Simulation summary

Q: What does DFT (r2SCAN) give for CuScOTe (P4/nmm)?
A: The shortest Sc–O distance is 2.12 Å and the shortest Cu–Te distance is 2.65 Å.

Q: What does r2SCAN+rVV10 give for TlLa2CuSe4 (Cmcm)?
A: The shortest Cu–Se distance is 2.46 Å, the shortest La–Se distance is 2.91 Å and the shortest Tl–Se distance is 3.31 Å.